Compound  Functional  Remark  log10 k_des (s⁻¹) at 200 °C  log10 k_des (s⁻¹) at 300 °C  log10 k_des (s⁻¹) at 400 °C
AlCpI2 adsorbed on Al-terminated Ni2Al3(10-11)  detailed balance with unit sticking on RPBE//rev-vdW-DF2  the same calculation in rev-vdW-DF2 missed its lab check on binding energies; an adsorbate's ring lies on the surface, and has nearly left its metal; some starts fell apart, so it may be short-lived  5.1  7.6  9.2
atomic Cl on the mixed Al/Ru-terminated RuAl(110) surface  detailed balance with unit sticking on r²SCAN+rVV10//rev-vdW-DF2  the same calculation in rev-vdW-DF2 missed its lab check on binding energies; the slab's lower magnetic state isn't used  -25.8  -18.8  -13.9
CH3N(CH3)CH2C(CH3)O adspecies on the Al termination of NiAl(100)  detailed balance with unit sticking on optB88-vdW//rev-vdW-DF2  the same calculation in rev-vdW-DF2 missed its lab check on binding energies  -16.2  -9.8  -5.4
CH3CHO adsorbate on Ir(100)  detailed balance with unit sticking on optB88-vdW//rev-vdW-DF2  the same calculation in rev-vdW-DF2 missed its lab check on binding energies; some starts fell apart, so it may be short-lived  5.9  7.9  9.3
Al(CH3O)(CH3)2 at Al-terminated ZrAl3(110) (D0₂₃ phase)  detailed balance with unit sticking on rev-vdW-DF2  this method missed its lab check on binding energies; some starts fell apart, so it may be short-lived  -1.2  2.2  4.6
AlCl2I adsorbed on Al/Cu-terminated θ-CuAl2(101)  detailed balance with unit sticking on RPBE//rev-vdW-DF2  the same calculation in rev-vdW-DF2 missed its lab check on binding energies  8.7  10.1  11.0
Al(CH3)3 on η2-CuAl(001), Al/Cu termination, axes chosen so that b < c < a  detailed balance with unit sticking on rev-vdW-DF2  this method missed its lab check on binding energies  5.7  7.9  9.4
SiHCl3 adsorbed on a Si-terminated ZrSi2(021) slab (axes c < a < b)  detailed balance with unit sticking on r²SCAN+rVV10//rev-vdW-DF2  the same calculation in rev-vdW-DF2 missed its lab check on binding energies  12.3  12.8  13.2